LaPdZn2Al (Imm2) / HSE06 (remark: without LO-TO splitting) / highest zone-center phonon: 267 cm⁻¹
Ca2BiSbO6 (C2/m) / HSE06 / calculated band gap: 3.45 eV
AcZn2VN4 (I-42m), +2% uniaxial strain along [001] / MACE-MPA-0+D3(BJ) (machine-learned potential) / uniaxial stress, positive in tension: 1.726 GPa
RuWCN (Amm2) / HSE06 / formation energy: 0.19 eV per atom